wurtzite ZnO doped with Y (8.33% of cation sites), charge-compensated by cation vacancies (4.17% of cation sites), stress-free, one quasi-random Zn42Y4O48 cell by LDA (remark: not checked against measurements) => lattice constant a 3.197 Å, lattice constant c 5.184 Å
anatase TiO₂ co-doped with 1 Zn and 2 Sb on Ti sites per 8 formula units, lowest arrangement found, stress-free, space group P2, the ideal anatase cell's axes a ≤ b by r2SCAN+rVV10 (remark: not checked against measurements) => lattice constant a 3.817 Å, lattice constant b 3.817 Å, lattice constant c 9.790 Å, volume per formula unit 35.66 Å³
polar Pca2₁ ZrO₂ containing Sc on 6.25% of cation sites together with compensating O-site vacancies on 1.56% of O sites, stress-free, one quasi-random Zr30Sc2O63 cell by LDA (remark: not checked against measurements) => lattice constant a 5.201 Å, lattice constant b 5.015 Å, lattice constant c 5.041 Å
wurtzite GaN with 16.7% Sc on the cation sublattice, (0001) film at +3% biaxial strain, one quasi-random Ga40Sc8N48 cell by r2SCAN+rVV10 (remark: not checked against measurements) => lattice constant a 3.332 Å, lattice constant c 5.077 Å
polar Pca2₁ HfO₂ containing Er on 18.8% of cation sites together with compensating O-site vacancies on 4.69% of O sites, stress-free, one quasi-random Hf26Er6O61 cell by PBEsol (remark: not checked against measurements; the polar phase is strongly distorted) => lattice constant a 5.196 Å, lattice constant b 5.088 Å, lattice constant c 5.112 Å
wurtzite GaN with 41.7% Sc on the cation sublattice, the Sc atoms filling neighboring basal planes in turn, stress-free, Ga28Sc20N48 cell by r2SCAN => lattice constant a 3.314 Å, lattice constant c 5.309 Å
wurtzite GaN with Sc on 8.33% of the cation sites, (0001) film at 0% biaxial strain, one quasi-random Ga44Sc4N48 cell by LDA (remark: not checked against measurements) => lattice constant a 3.180 Å, lattice constant c 5.151 Å
hexagonal wurtzite AlN containing yttrium on 16.7% of cation sites, arranged as whole columns along [0001], stress-free, Al40Y8N48 cell by r2SCAN (remark: not checked against measurements) => lattice constant a 3.229 Å, lattice constant c 5.069 Å